According to r2SCAN+rVV10, the reaction O-H* + SiMe3(OMe) + MeNH2 → O-SiMe3* + MeOH + MeNH2 (first ligand exchange) on hydroxylated α-cristobalite SiO2(101) with 4.9 single silanols per nm² (lateral cell area of 1.63 nm²) (remark: not checked against measurements) has a co-adsorption energy of both molecules before reaction, negative if bound of -1.68 eV, a reaction energy with both reactants and products at infinite separation of -0.23 eV, a reaction energy for the lowest-energy site found, between separated reactants and separated products of -0.45 eV, an energy of the adsorbed products relative to the separated reactants, before desorption of -1.57 eV and a ΔE_des for release of both gas-phase products of 1.34 eV.